DFT results

Compound; Symmetry; System; expt.; Theory; Remark; Formation energy from the elements [eV per atom]
Y₄GePTe₂; Cmmm; -; -; GGA-PBEsol; -; -1.33
cubic Laves phase TiCo₂; -; -; -; GGA-PBEsol; -; -0.32
Ca₂CdZnS₄; Pmm2; -; -; PET-MAD-S 1.6+D3(BJ) (machine-learned potential); -; -1.53
TiVN2; R-3m; 2 + 2 superlattice; -; RPA@r2SCAN; -; -1.41
AgInSe₂ (silver indium selenide); Pmn2₁; -; AgInSe2 (I-42d): formation enthalpy -241.8 kJ/mol; r²SCAN; -; -0.46
YSiGe; I-4m2; 1 + 1 superlattice; -; LDA; doubtful: it includes the strain energy of another functional's geometry; -0.60
ZrTaV₄; F4̄3m; SL with (m, n) = (1, 1); -; RPA@r2SCAN; doubtful: it includes the strain energy of another functional's geometry; 0.00
delafossite CuScO2; R-3m; -; -; MACE-MPA-0+D3(BJ) (machine-learned potential); -; -2.51